Calculated properties

O vacancy in the vicinity of the a-InGaZnO₄/a-HfO₂ interface, interface 1, depth 0.7 Å into a-InGaZnO₄, CN(Hf) = 1, CN(In) = 1, CN(Zn) = 1 by TASK (remark: one site in one model; a nearby site is lower; a lower state of another sort isn't counted; a lower structure may be missing; the same calculation in HSE06 missed its lab check) => effective correlation energy U (charge +1) -0.26 eV
reaction Ru(EtCp)2* + O* → Ru(cyclo[C(CHCH3)CHCHCHCH])(EtCp)* + OH* on Ru(10-11) by optB88-vdW//rev-vdW-DF2 (remark: this method puts whole depositions too far uphill) => reaction energy (each species adsorbed separately) -2.22 eV
In–N bond cleavage in InCl₂(H₂O)-NH₂ (a cluster model of InN) by HBr in aqueous solution, explicit solvation by 3 extra waters, 1 molar etchant in preassociated form, bond from metal to entering group formed first by PBE0-D3(BJ)/SMD//B3LYP-D4 (remark: this method missed its lab check; the metal has fewer neighbors than in many solids, so may react far more easily than its film; the metal may hold too few waters; ωB97M-V's barriers on metals are below measured ones) => Gibbs energy barrier at 25 °C (largest rise from the reactants or any minimum reached first) 49.9 kJ/mol, log10 of the Eyring rate per bond in s⁻¹ (25 °C, 1 mol/L of preassociated etchant) 4.0
low-density amorphous InGaZnO₄ (4.75 g/cm³), O atom (bonded to 2 Ga and 1 Zn; 3.02 Å from the defect) at an O vacancy holding two H (charge +2; as one H on metal and a hydroxyl; the missing O was bonded to 1 In and 3 Zn; nearest metals Zn at 1.9 Å, In at 1.9 Å, Zn at 2.0 Å, Zn at 3.1 Å and Zn at 3.2 Å) by LAK on r2SCAN geometries (remark: such values missed their lab check; a learned potential made the glass) => quadrupole coupling C_Q of ¹⁷O 4.96 MHz
β-phase Si₃N₄ (0001) surface with areal densities of 6.0 NH₂/nm² and 6.0 NH/nm², band of the bend of NH bonded to two Si (the lower in wavenumber of 2 such; one mode per cell) at the reacting site before the step N-H* + SiMe3Cl → N-SiMe2Cl* + CH4, A_cell = 1.5 nm² by DFT (PBEsol) (remark: not checked against measurements; less sure, as it couples to atoms that were held) => infrared intensity (per cell, field normal to the surface) 7.8 km/mol
hexagonal AlN [P6₃mc], substitutional Si on the Al site at a pure-screw threading dislocation (b = c), Burgers vector b = [0001], ξ ∥ [0001], most stable core structure found, defect spacing of 10.0 Å along the dislocation line by DFT (r2SCAN) (remark: not checked against measurements) => transition level above the bulk valence band (+1/-1, at the core) 2.73 eV
MnP-type PtSi(010)/7.5 F atoms per nm²/MnP-type PtSi(010) junction, lower layer first, close-packed rows parallel by DFT (r2SCAN) (remark: this method missed its lab check; an idealized interface; the parted faces rebuild) => work of separation (at the weakest cut) 0.83 J/m²
bare amorphous HfO2, reaction Hf(acnac)* + Hacnac(g) → Hf(acnac)2* + H* (on O) (acnac = 4-iminopent-2-en-2-olate) at a top Hf atom (originally bonded to 5 O), 1.19 nm² cell by r2SCAN+rVV10 (remark: not checked against measurements; a state may be metastable; one patch of a glass that a learned potential made) => reaction energy of the ligand's uptake -0.91 eV
3C-SiC, interstitial O by DD-RSH-CAM => distance from the O atom to its nearest neighbour, C (charge 0) 1.40 Å
As dangling bond (back-bonds to one As, one Ga and one In) near Al₂O₃ on In₀.₅Ga₀.₅As(001) with an As-terminated surface, 1.4 Å into the In0.5Ga0.5As from interface 2, the lower As-terminated (001) face of In0.5Ga0.5As against Al2O3, total charge 0, reaction: among the atoms of As• + HCl, a step that breaks As-H and forms As-H by HISS + transition-state theory with a kT/h prefactor (remark: one path at one site in one model; a more direct path may be much lower; the dangling bond's spin starts on another atom; not checked against measurements) => log10 of the zero-point-corrected forward rate per second (at 125 °C) -7.9, log10 of the zero-point-corrected forward rate per second (at 400 °C) 0.9, log10 of the zero-point-corrected reverse rate per second (at 125 °C) -8.2, log10 of the zero-point-corrected reverse rate per second (at 400 °C) 0.6
gas-phase dissociation Nb(OEt)4 → Nb(OEt)3 + OEt by B2GP-PLYP-D3(BJ)//ωB97X-D3(BJ) (remark: not checked against measurements; a structure keeps a stray imaginary mode) => bond dissociation energy at 0 K 3.87 eV
pseudomorphic Ru on bare cubic TaN(100) by RPBE (remark: the same calculation in r2SCAN+rVV10 missed its lab check on wetting; depends on the slab's thickness, as the crystal is unstable; includes a change of the substrate itself; a form with a torn or sheared substrate is lower; a soft, vacancy-free slab, unlike the real crystal; the slab's layers can slide, which moves energies by 0.2 eV) => energy per atom to add monolayer 2 from the unstrained bulk metal 0.58 eV
amorphous phase of In-Ga-Zn-O with 2:1:1 cation stoichiometry, Ga atom (bonded to 5 O at 1.91 to 2.07 Å), non-defective cell, melt-quench realization 1 by DFT (r2SCAN) (remark: such values missed their lab check; a learned potential made the glass) => quadrupole coupling C_Q of ⁷¹Ga 13.4 MHz, field-gradient asymmetry η 0.61
reaction 5 Al(C2H5)3(g) + TaF5(g) → Ta(s) + 5 Al(C2H5)2F(g) + 5/2 C2H4(g) + 5/2 C2H6(g) by ωB97M(2) with measured sublimation enthalpies (remark: the same calculation in ωB97M-V missed its lab check) => reaction enthalpy at 298 K -1.55 eV
the aqueous cleavage of the Si-O bond of SiF3-OB(OH)2 (a cluster model of borosilicate glass) by HF, 3 further explicit waters, etchant at 1 mol/L, associative path by r2SCAN-D4/SMD//B3LYP-D4 (remark: this method missed its lab check) => Gibbs energy of the reactant complex relative to the separated reactants (25 °C) 21.7 kJ/mol, Gibbs energy of the first transition state relative to the separated reactants (Si-F forms and H transfer, 25 °C) 24.2 kJ/mol, Gibbs energy of the first intermediate relative to the separated reactants (adduct, 25 °C) -11.3 kJ/mol, Gibbs energy of the second transition state relative to the separated reactants (Si-O forms and H transfer, 25 °C) 15.9 kJ/mol, Gibbs energy of the second intermediate relative to the separated reactants (adduct, 25 °C) -3.6 kJ/mol, Gibbs energy of the third intermediate relative to the separated reactants (adduct, 25 °C) -12.7 kJ/mol
amorphous phase of In-Ga-Zn-O with 5:1:6 cation stoichiometry, O atom (bonded to 1 In, 1 Ga and 1 Zn; to 1 In, 1 Ga and 2 Zn without the defect; 3.69 Å from the defect) at interstitial H (charge -1; as a hydroxyl; nearest metals Zn at 2.3 Å, Zn at 2.4 Å, In at 2.7 Å, In at 2.7 Å and In at 3.1 Å) by DFT (r2SCAN) (remark: not checked against measurements; a learned potential made the glass; metals trap two of the electrons, and in HSE06 such forms are almost never as stable as charge +1; includes a lasting rearrangement of the glass; without the cell's charged background, about 0.2 eV higher per unit of positive charge; with the core hole its sign may differ) => initial-state O 1s binding-energy shift (relative to its element's mean in the defect-free film) -0.20 eV, initial-state O 1s binding-energy shift (relative to the same atom without the defect) -0.56 eV
otherwise H-covered Si(001)-2×1, band of the antisymmetric deformation of GeH3 bonded to Ge (4 modes per cell) at the reacting site after the step Ge2H6(g) → GeH3* + GeH3* (at the two atoms of one dimer (bare Ge and bare Ge)), 2.4 nm² cell by rev-vdW-DF2 (remark: not checked against measurements; the product may have lower forms) => infrared intensity (per cell, field normal to the surface) 5.2 km/mol
tetragonal Rh₂YSi₂ [I4/mmm], r2SCAN-relaxed structure by r2SCAN with spin–orbit coupling => product ρλ of resistivity and mean free path (constant mean free path, along a) 19.4 ×10⁻¹⁶ Ω m², product ρλ of resistivity and mean free path (constant mean free path, along c) 11.3 ×10⁻¹⁶ Ω m², product ρλ of resistivity and mean free path (constant mean free path, from the conductivity's mean over directions) 15.7 ×10⁻¹⁶ Ω m²
SiF on the (111) surface of molybdenum by rev-vdW-DF2 (remark: some starts fell apart, so it may be short-lived) => net Bader charge on the adsorbate -0.50 e, work function change on adsorption (one adsorbate per 1.2 nm²) 0.38 eV, highest harmonic wavenumber of the adsorbate 753 cm-1
gaseous C3F6, name: hexafluoropropene by ωB97M-V//ωB97X-D3(BJ) => C 2p share of the orbital emptied by vertical ionization 59 %, F 2p share of the orbital emptied by vertical ionization 34 %, share of the orbital emptied by vertical ionization that lies outside the free atoms' occupied shells 7 %, root-mean-square radius of the orbital emptied by vertical ionization 1.4 Å
orthorhombic RhSe₂ [Pnma], r²SCAN geometry, b < c < a setting by r2SCAN + Boltzmann transport with a constant mean free path (remark: this method missed its lab check; it has a gap, or nearly one, in some functional, so may be no metal; the bands' parts of the mean Hall coefficient nearly cancel, so unequal scattering could change even its sign) => ordinary weak-field Hall coefficient at 295 K (negative if electron-like) (field along a) -5.76 ×10⁻¹⁰ m³/C, ordinary weak-field Hall coefficient at 295 K (negative if electron-like) (field along b) -66.0 ×10⁻¹⁰ m³/C, ordinary weak-field Hall coefficient at 295 K (negative if electron-like) (field along c) -14.5 ×10⁻¹⁰ m³/C, ordinary weak-field Hall coefficient at 295 K (negative if electron-like) (averaged over directions) -28.8 ×10⁻¹⁰ m³/C
amorphous Al₂O₃ film on amorphous InGa₃Zn₂O₈, In atom (bonded to 5 O at 2.04 to 2.30 Å; 2.8 Å from the defect's centre; 2.4 Å into the amorphous InGa3Zn2O8 from the interface) at an O vacancy with added 2 H (charge +2; 0.9 Å into the amorphous InGa3Zn2O8 from the interface) in a stack by hybrid DFT (HSE06) (remark: one small model of the interface; includes a wider rearrangement of the stack) => intrinsic-atomic-orbital (IAO) charge of In (ground state) 1.25 e
CCCCC* → CCC* + C2* on Ir(111) by rev-vdW-DF2 (remark: this method missed its lab check) => activation barrier from the adsorbed reactant 1.69 eV
ferroelectric Pca2_1 ZrO₂(001) film sandwiched between V-terminated VN(111) electrodes under short-circuit conditions, 8 cation planes thick, rock-salt VN strained to fit the film, abrupt single-domain model, polarization counted from cubic fluorite, at the interface that the polarization points away from by r2SCAN+rVV10 (remark: not checked against measurements; the electrode is strained by up to 5.0%) => areal density of contacts from the film's O to the electrode's V 22.5 per nm², shortest length of contacts from the film's O to the electrode's V 1.97 Å, mean length of contacts from the film's O to the electrode's V 2.17 Å, areal density of contacts from the film's Zr to the electrode's V 23.8 per nm², shortest length of contacts from the film's Zr to the electrode's V 2.83 Å, mean length of contacts from the film's Zr to the electrode's V 3.37 Å
Ni cluster of 6 atoms on θ-TaN(0001) with the next N layer fully replaced by NH, prior to any reaction with the substrate by RPBE (remark: the same calculation in r2SCAN+rVV10 missed its lab check; a lower flat form between the capping groups may have been missed; a larger cell may hold a lower, longer shape; rests on an intact structure that is metastable against reacting with the surface; an idealized termination) => energy of the heaped or upright form less the flat-lying form -1.21 eV
gaseous P(SH)3 by PBE0-D3(BJ) => dipole moment 1.60 D, HOMO energy -6.78 eV, computed HOMO-LUMO gap 5.93 eV, zero-point energy 78.7 kJ/mol, standard entropy at 298 K 350 J/(mol K), harmonic wavenumber of the strongest infrared band 492 cm-1
gas-phase reaction BiH2(vinyl) → BiH + C2H4 by CCSD(T)//PBE0-D3(BJ) (remark: not checked against measurements; spin-orbit coupling is treated only roughly) => reaction enthalpy at 298 K -22.9 kJ/mol
Σ21 (4-21)[11-2] symmetric tilt grain boundary in fcc Rh by PBEsol + Landauer transport (remark: the same calculation in r2SCAN missed its lab check) => specific resistance 0.327 fΩ m², mean electron reflection probability 43.3 %, Landauer conductance per area 1.323 ×10¹⁵ S/m²
HCl adsorption complex on hydroxylated α-Al₂O₃(0001) (5.1 terminal OH/nm², 5.1 bridging OH/nm²), coverage 0.73 per nm², reacted: split into Cl (unbound) and H (on O), 1 Cl-H bond opened by ωB97M-V//r2SCAN+rVV10 (remark: not checked against measurements; other products may be lower) => reactive adsorption energy from the gas (negative if exothermic) -1.06 eV
LiF(100) surface, ligand transfer F* + AlCl(CH3)2 → CH3* + AlFCl(CH3), which hands CH3 to a top Li atom (originally bonded to 5 F), A = 1.18 nm² per surface cell by transition-state theory on ωB97M-V//r2SCAN+rVV10 (remark: r2SCAN+rVV10 missed its lab check on barriers; a higher saddle may lie on the way; a lower path may exist; the products lie above the transition state) => log10 of the rate of crossing the barrier in s⁻¹ (from the gas at 1 Torr, per free site, 250 °C) -8.5, log10 of the rate of crossing the barrier in s⁻¹ (from the gas at 1 Torr, per free site, 350 °C) -7.3, log10 of the rate constant of crossing the barrier in s⁻¹ (from the adsorbed state, 150 °C) -13.1, log10 of the rate constant of crossing the barrier in s⁻¹ (from the adsorbed state, 250 °C) -8.4, log10 of the rate constant of crossing the barrier in s⁻¹ (from the adsorbed state, 350 °C) -5.2
layered hexagonal (held flat) AlN with Lu on 16.7% of the cation sites, clamped to the wurtzite phase's (0001) plane at +1% biaxial strain, one quasi-random Al40Lu8N48 cell by DFT (r2SCAN) (remark: not checked against measurements) => energy relative to the wurtzite film 319.7 meV per formula unit
H-free amorphous silicon oxycarbide with 9 at.% C (Si₄₂C₁₀O₆₄ model), reaction Si-O + H2 → Si-H + H-O of one molecule with one Si-O bond, one bond selected for low ETS, r = 1.7 Å, θ(Si–O–Si) = 125°, nearest neighbors of attacked Si: 3 O and 1 C, of leaving O: 2 Si by r2SCAN on r2SCAN+rVV10 geometries (remark: not checked against measurements; the glass is a bond-switching model) => energy of the molecule beside the bond before it reacts (relative to the free gas and the empty glass) -0.04 eV